{"compound": "pristine (0001) facet of α-phase Al2O3", "system": "surface Al atom (bonded to 3 O, and to Cl of the adsorbate; 0.2 Å above the adsorbate-free surface's top heavy atom; one of 3 alike) beside reacted SiHCl3 (split into Cl2HSi (on Al and O) and Cl (on Al)), coverage 0.73 × 10¹⁴ cm⁻²", "method": "r²SCAN ΔSCF on r²SCAN+rVV10 geometries", "remark": "its lab check passed, but had no case like this; its calibration, in a metal, may not carry over; other products may be lower", "Al 2p3/2 binding energy (referenced to the vacuum level of the adsorbate-free surface, calibrated to one measured line) [eV]": 78.96}